formula  space group  case  functional  remark  result  observed
tetragonal FeCo4Al3  P4/mmm  Fe_Al^0 defect (site 1 of 2), 32-atom cell, chemical potentials of the pure elements  DFT (r2SCAN)  -  formation energy 1.13 eV  -
tetragonal CoPt2Cu(110) slab  P4/mmm  7.6 Å thick film  hybrid DFT (HSE06)  doubtful: the cells may be in different spin or electronic states, so their differences needn't come from the stated change  density of states within about 0.2 eV of the Fermi level 0.317 states/eV per atom; spin polarisation near the Fermi level -18.48 %; largest spin moment on one atom 2.538 μB  -
V2Ru  Cmcm  (001) surface, 4.2 Å film  DFT (PBEsol)  -  density of states within about 0.2 eV of the Fermi level 1.285 states/eV per atom  -
RuNi7  Fm-3m  Co substituting for Ru, 1 in 4  r2SCAN+rVV10  -  density of states within about 0.4 eV of the Fermi level 1.075 states/eV per atom; spin polarisation near the Fermi level -66.67 %; net spin moment of the cell 28.25 μB; largest spin moment on one atom 1.993 μB  -
trigonal WTiSi2C4(11-20) slab  P3m1  7.9 Å thick film  DFT (r2SCAN)  -  theoretical band gap 0.00 eV  -
hexagonal Ti3Nb2Ge3  P63/mcm  substitutional vanadium impurity at the Ti site, substitution level 1/12  DFT (r2SCAN)  -  substitution energy 0.90 eV  -
Pt8Ag4Se15S  Pm  -  DFT (r2SCAN)  -  density of states within about 0.4 eV of the Fermi level 0.464 states/eV per atom  -
chalcopyrite GaAlAs2  -  -  GW (G0W0@r2SCAN)  -  theoretical band gap 1.93 eV  -
PdAu12Ag3  P4/mmm  neutral Ag-on-Au antisite (site 4 of 5), 32-atom cell  DFT (PBEsol)  -  density of states within about 0.4 eV of the Fermi level 0.311 states/eV per atom  -
monoclinic Sc2Mo2C3(001) slab  C2/m  5.2 Å thick film  DFT (r2SCAN)  -  surface energy 2.11 J/m²  -
Cd2Hg3Se3Te2  Cm  Br substituting for Se (site 3 of 3), 1 in 9  AM05  -  theoretical gap between filled and empty levels 0.000 eV  -
tetragonal La6YS8  I4/mmm  Va_La^0 defect, 30-atom cell, chemical potentials of the pure elements  DFT (PBEsol)  doubtful  formation energy 3.09 eV  -
cristobalite SiO2(101) slab  P41212  12.3 Å thick film  PBEsol+D3(BJ)  -  ionization energy 8.29 eV  SiO2 (amorphous): ionisation energy 9.4 eV
tetragonal Sc3Ir2Cu  P4/mmm  -  DFT (LDA)  -  density of states within about 0.2 eV of the Fermi level 0.460 states/eV per atom  -
tetragonal LiTlSe2  I-42d  -  hybrid DFT (HSE06)  -  theoretical band gap 1.69 eV  -
BaRu2BP  I4mm  neutral Ba vacancy, 25-atom cell  r2SCAN+SOC  doubtful: the average over energy may be far from the value at the Fermi level itself, and can even change the other way  density of states within about 0.4 eV of the Fermi level 0.391 states/eV per atom  -
cubic Cr2Ru  Fd-3m  He_i^0 defect, ruthenium-rich, 24 atoms/cell  r2SCAN+SOC  doubtful: it includes the strain energy of another functional's geometry  formation energy 5.21 eV  -
tetragonal Ba2YFe3O8  P4/mmm  -  PBEsol+SOC  not the ground state  density of states within about 0.4 eV of the Fermi level 0.421 states/eV per atom; largest spin moment on one atom 3.589 μB; largest orbital moment on one atom, in size 0.037 μB  ordered moment 3.8 μB (for Fe, 10 K, neutron diffraction)
hexagonal ScAuIn(10-10) slab  P-62m  17.6 Å thick film  DFT (PBEsol)  -  work function 4.47 eV  -
Heusler FeCo2Ge  Fm-3m  -  r2SCAN+SOC  -  largest spin moment on one atom 3.106 μB; largest orbital moment on one atom, in size 0.041 μB  -
tetragonal Pd2AuGa2  P4/mbm  -  hybrid DFT (HSE06)  doubtful: it includes the strain energy of another functional's geometry  formation energy -0.63 eV per atom  -
stannite Cu2HgSnTe4  -  Zr_Hg defect, substitution level 1/4  SevenNet-0 (machine-learned potential)  -  substitution energy -0.57 eV  -
tetragonal Ba3ZnN2O(110) slab  P4/mmm  8.6 Å thick film  hybrid DFT (HSE06)  -  theoretical band gap 1.42 eV  -
NbCoCuIn  F-43m  (110) surface, 10.8 Å film  DFT (r2SCAN)  -  surface energy 1.84 J/m²  -